First-principles data

A (001) surface slab of tellurium(IV) oxide (about 9 Å thick) was studied in PBEsol, where its cell length a equals 6.806 Å, its lattice parameter b equals 6.806 Å, its average nearest-neighbour interatomic distance equals 1.894 Å and its separation of the outermost nuclei along the surface normal equals 7.405 Å.
A K_Cs center in LaCsSi4 in C222_1, No. 20 (25% K) was studied in PBEsol, where its cell length a equals 9.203 Å, its lattice parameter b equals 9.512 Å, its c-axis lattice parameter equals 6.440 Å, its average nearest-neighbor distance at the 20-coordinate dopant site equals 3.672 Å and its change in average atomic volume equals -1.453 %.
Within PBEsol, a Cr_Ge center (4-fold site) in Sn3Ge3N8 in R-3m, No. 166 (1 in 6) is found to have a cell length a of 6.129 Å, a c-axis lattice parameter of 14.93 Å, an average nearest-neighbor distance at the 4-coordinate dopant site of 1.894 Å and a change in average atomic volume of 0.040 %.
Within LDA, a N_O center (site 3 of 6) in Ti2ZrPb3O9 in Pmm2, No. 25 (1 in 18) is found to have a cell length a of 3.913 Å, a lattice parameter b of 11.66 Å, a c-axis lattice parameter of 4.287 Å, an avg. dopant–NN distance of 2.068 Å and a change in average atomic volume of 1.174 %.
V2ZnCdO7 in C2, No. 5 was studied in PBE, where its cell length a equals 7.030 Å, its lattice parameter b equals 8.785 Å, its c-axis lattice parameter equals 4.988 Å, its ρ equals 4.364 g cm⁻³, its average nearest-neighbour interatomic distance equals 1.793 Å and its β angle of the conventional unit cell equals 104.6 °.
W2Se3Te in P2_1/m, No. 11 was studied in PBE+D3(BJ), where its cell length a equals 5.758 Å, its lattice parameter b equals 3.330 Å, its c-axis lattice parameter equals 13.13 Å, its ρ equals 9.661 g cm⁻³, its average nearest-neighbour interatomic distance equals 2.565 Å and its β angle of the conventional unit cell equals 90.74 °.
Within PBEsol, AlGa2InO6 in R3, No. 146 is found to have a cell length a of 5.078 Å and a c-axis lattice parameter of 13.64 Å.
Within PBE, Sc4YN5 in C2/m, No. 12 is found to have a cell length a of 10.78 Å, a lattice parameter b of 3.249 Å, a c-axis lattice parameter of 7.973 Å, a ρ of 4.629 g cm⁻³, an average nearest-neighbour interatomic distance of 2.236 Å and a β angle of the conventional unit cell of 119.5 °.
Ge2SiC in Pmn2_1, No. 31 was studied in r2SCAN, where its cell length a equals 3.105 Å, its lattice parameter b equals 8.010 Å, its c-axis lattice parameter equals 4.862 Å, its ρ equals 5.090 g cm⁻³, its average nearest-neighbour interatomic distance equals 2.069 Å and its average Ge nearest-neighbor distance equals 2.270 Å.
Within PBE, Ga5As4Sb in R3m, No. 160 is found to have a cell length a of 4.134 Å, a c-axis lattice parameter of 50.65 Å, a ρ of 5.118 g cm⁻³, an average nearest-neighbour interatomic distance of 2.504 Å and a shortest nearest-neighbor distance of 2.479 Å.
A Mn_Cr center in chromium(II) telluride in Fm-3m, No. 225 (1 in 16) was studied in PBE, where its cell length a equals 5.726 Å, its average nearest-neighbor distance at the 6-coordinate dopant site equals 2.884 Å and its change in average atomic volume equals 0.141 %.
Within PBEsol, a Te_As center (next to 1 Al and 3 In) in Al2In3P3As2 in R3m, No. 160 (16.7% Te) is found to have a cell length a of 4.115 Å, a c-axis lattice parameter of 50.58 Å, an average nearest-neighbor distance at the 4-coordinate dopant site of 2.784 Å and a change in average atomic volume of 1.861 %.
A Zn_Al center in aluminum trichloride in C2/m, No. 12 (under -1.5% of biaxial strain in the (001) plane, 25% Zn) was studied in PBE+D3(BJ), where its cell length a equals 5.846 Å, its lattice parameter b equals 10.12 Å, its c-axis lattice parameter equals 6.154 Å, its average nearest-neighbor distance at the 6-coordinate dopant site equals 2.413 Å and its change in average atomic volume equals 0.106 %.
cadmium(II) oxide in P4_2/mnm, No. 136 was studied in PBE, where its cell length a equals 6.232 Å and its c-axis lattice parameter equals 3.669 Å.
SnGeSi14 in P-42m was studied in PBE, where its cell length a equals 5.567 Å and its c-axis lattice parameter equals 11.10 Å.
Within r2SCAN, C substituting for N (site 2 of 6) in YScInN3 in Cm (1 in 12) is found to have a cell length a of 17.16 Å, a lattice parameter b of 3.340 Å, a c-axis lattice parameter of 5.795 Å, an average nearest-neighbor distance at the 6-coordinate dopant site of 2.367 Å and a change in average atomic volume of 0.864 %.
Na substituting for Mg in MgFe2SnO6 in R3 (1 in 4) was studied in PBEsol, where its cell length a equals 5.152 Å, its c-axis lattice parameter equals 13.81 Å, its average nearest-neighbor distance at the 6-coordinate dopant site equals 2.265 Å and its change in average atomic volume equals 0.383 %.
Within PBE+D3(BJ), germanium(IV) selenide in P-3m1, No. 164 is found to have a cell length a of 3.603 Å, a c-axis lattice parameter of 5.920 Å, a ρ of 5.753 g cm⁻³, an average nearest-neighbour interatomic distance of 2.575 Å and a mean layer spacing of 5.920 Å. Experimentally, GeSe2 (layered, α-GeS2 type, P21/c) has a density of 4.39 g/cm³.
A C_N center (site 1 of 2) in beta-tin(IV) nitride (12.5% C) was studied in PBE, where its cell length a equals 9.086 Å, its c-axis lattice parameter equals 3.431 Å, its average nearest-neighbor distance at the 3-coordinate dopant site equals 2.128 Å and its change in average atomic volume equals 2.075 %.
Within PBE, a Sn_Ga center in GaInCu2Se4 in I-4, No. 82 (1 in 4) is found to have a cell length a of 5.811 Å, a c-axis lattice parameter of 11.67 Å, an average nearest-neighbor distance at the 4-coordinate dopant site of 2.731 Å and a change in average atomic volume of 2.129 %.
bismuth arsenide in C2/m, No. 12 was studied in PBE, where its cell length a equals 8.139 Å, its lattice parameter b equals 4.201 Å, its c-axis lattice parameter equals 7.326 Å, its ρ equals 8.010 g cm⁻³, its average nearest-neighbour interatomic distance equals 2.719 Å and its mean Bi–neighbor distance (6 nearest neighbors) equals 3.202 Å.
Within PBE, a Ga_Ge center (4-fold site) in Be2CaGe2 in P4/nmm, No. 129 (12.5% Ga) is found to have a cell length a of 4.008 Å, a c-axis lattice parameter of 9.939 Å, an average nearest-neighbor distance at the 4-coordinate dopant site of 2.421 Å and a change in average atomic volume of -0.488 %.
A Cu_Fe center (site 3 of 4) in Ni3Co4Fe7 in P4/mmm, No. 123 (7.14% Cu) was studied in PBEsol, where its cell length a equals 2.847 Å, its c-axis lattice parameter equals 18.97 Å, its average nearest-neighbor distance at the 14-coordinate dopant site equals 2.589 Å and its change in average atomic volume equals -0.084 %.
A Cl_S center in CdI2-type hafnium disulphide (1 in 18) was studied in r²SCAN+D3(BJ), where its cell length a equals 3.608 Å, its c-axis lattice parameter equals 5.890 Å, its average nearest-neighbor distance at the 3-coordinate dopant site equals 2.669 Å and its change in average atomic volume equals -0.239 %.
An As_S center (site 1 of 4) in HfSSe in Pm, No. 6 (25% As) was studied in PBE+D3(BJ), where its cell length a equals 6.335 Å, its lattice parameter b equals 3.627 Å, its c-axis lattice parameter equals 11.79 Å, its average nearest-neighbor distance at the 3-coordinate dopant site equals 2.720 Å and its change in average atomic volume equals -1.479 %.
Within PBE, a Sn_Hf center in Zr2HfN3 in P-3m1, No. 164 (1 in 4) is found to have a cell length a of 3.272 Å, a c-axis lattice parameter of 7.959 Å, an average nearest-neighbor distance at the 6-coordinate dopant site of 2.376 Å and a change in average atomic volume of 2.652 %.
ZnMgO2 in P-4m2, No. 115 was studied in PBE, where its cell length a equals 3.284 Å and its c-axis lattice parameter equals 4.551 Å.
Within PBE, PbSi2 in P3m1, No. 156 is found to have a cell length a of 4.228 Å, a c-axis lattice parameter of 10.44 Å, a ρ of 5.410 g cm⁻³, an average nearest-neighbour interatomic distance of 2.529 Å and a shortest nearest-neighbor distance of 2.360 Å.
Within PBE, a Ga_Al center (site 4 of 5) in Al10MoW in P312, No. 149 (1 in 30) is found to have a cell length a of 4.916 Å, a c-axis lattice parameter of 8.881 Å, an average nearest-neighbor distance at the 12-coordinate dopant site of 2.808 Å and a change in average atomic volume of 0.139 %.
An As_Sn center in GeSi2C2Sn in I-4m2, No. 119 (1 in 5) was studied in PBE, where its cell length a equals 3.515 Å, its c-axis lattice parameter equals 15.10 Å, its average nearest-neighbor distance at the 4-coordinate dopant site equals 2.020 Å and its change in average atomic volume equals -1.728 %.
WSnS2Se2 in P-6m2, No. 187 was studied in rVV10, where its cell length a equals 3.241 Å, its c-axis lattice parameter equals 14.65 Å, its ρ equals 6.536 g cm⁻³, its average nearest-neighbour interatomic distance equals 2.783 Å, its mean W–neighbor distance (6 nearest neighbors) equals 2.446 Å and its mean Sn–neighbor distance (6 nearest neighbors) equals 3.119 Å.
Within PBEsol, Ga3PtY in I-4m2, No. 119 is found to have a cell length a of 4.055 Å and a c-axis lattice parameter of 10.81 Å.